When a Ga dangling bond (backed by three N) (charge +1; 1.0 Å into the GaN from the interface; nearest its centre are Ga at 0.0 Å, N at 1.9 Å and N at 1.9 Å) in a stack of SiO2 on GaN(1-100) is calculated with PBEsol on HSE06 geometries (remark: atoms' shifts narrowly missed their lab check; one small model of the interface), the initial-state Ga 2p binding-energy shift caused by the defect (one atom 0.0 Å from the defect's centre) is 1.95 eV, the initial-state N 1s binding-energy shift caused by the defect (mean over 2 atoms 1.9 Å from the defect's centre, the lower in value of 2 sorts there) is 1.02 eV, the initial-state N 1s binding-energy shift caused by the defect (one atom 1.9 Å from the defect's centre, the higher in value of 2 sorts there) is 1.08 eV, the initial-state Ga 2p binding-energy shift caused by the defect (mean over 2 atoms 3.0 Å from the defect's centre) is 0.69 eV, the initial-state Si 2p binding-energy shift caused by the defect (one atom 3.1 Å from the defect's centre) is 0.68 eV and the initial-state Ga 2p binding-energy shift caused by the defect (mean over 2 atoms 3.1 Å from the defect's centre) is 0.61 eV.